DFT results

formula	symmetry	case	method	remark	result
MgCr5Se8	I-4m2	Cl substituting for Se (next to 4 Cr), 1 of 16 replaced	r2SCAN	-	substitution energy -0.52 eV
Mg4PtCu	I422	(100) surface, 12.8 Å film	optB86b-vdW	-	workfunction 3.54 eV
SrCaNCl	R3m	(11-20) facet, film 3.7 angstroms in thickness	PBEsol	-	electron affinity 1.60 eV
Mg2SiO4	Fddd	Al substituting for Si, 1 in 4	PBEsol	-	total spin magnetic moment of the cell 1 μB; highest spin moment of any atom 0.123 μB
ordered Hf0.75Ti0.25Se2	R-3m	neutral Se interstitial, 24-atom host supercell	r²SCAN+D3(BJ)	doubtful: the cell, or its vacuum, may be too small for this result	maximum displacement of a host atom from its unrelaxed position 0.877 Å
ScZrP2	P4/mmm	-	PBEsol	-	electronic DOS in a window of about ±0.2 eV centered on the Fermi energy 0.342 states/eV per atom; average band velocity magnitude at EF 7.173 10⁵ m/s
Ca2Pt7GaP3	I-4m2	neutral Pt vacancy defect (site 1 of 4), 26-atom host supercell	r²SCAN+D3(BJ)-ATM+SOC	-	electronic DOS in a window of about ±0.4 eV centered on the Fermi energy 0.329 states/eV per atom
TaFeTe2	P3m1	2D sheet, 2L	r²SCAN+D3(BJ)	-	electronic DOS in a window of about ±0.2 eV centered on the Fermi energy 0.209 states/eV per atom; spin polarisation of the electronic states near the Fermi level -91.90 %; highest spin moment of any atom 1.477 μB